CH3CH(CH3)OH on Mo(110) with 2.7 preadsorbed CH2CHCH2 per nm², cell cross-section 1.12 nm^2 by r2SCAN+rVV10//rev-vdW-DF2 (remark: the same calculation in rev-vdW-DF2 missed its lab check on clean surfaces) → surface binding energy of the adsorbate, Eb (negative if bound) -0.83 eV, adsorption energy relative to that on the clean surface (positive = destabilized) 0.36 eV
WOCl4 on bare CoSi2(111) terminated by a Si-Co-Si trilayer, 0.91 intact molecules per nm² by rev-vdW-DF2 (remark: not checked against measurements; partly dissociated, with a bond stretched by over 18%; at best metastable, as a reacted form is lower in r2SCAN+rVV10) → adsorption energy, negative when adsorption is favourable -1.86 eV
H2O2 adsorbed on bare bixbyite In2O3(111), coverage 0.56 per nm², intact by HSE06-D3//r2SCAN+rVV10 (remark: at best metastable, as a reacted form is lower in r2SCAN+rVV10) → adsorption energy, negative when adsorption is favourable -1.13 eV
Si2Cl6 adsorbed on Ni/Si-terminated NiSi(111) precovered with 2.6 PF3 per nm², 1.16 nm² cell by RPBE//rev-vdW-DF2 (remark: the same calculation in rev-vdW-DF2 missed its lab check on clean surfaces) → surface binding energy of the adsorbate, Eb (negative if bound) 0.32 eV, adsorption energy relative to that on the clean surface (positive = destabilized) -0.07 eV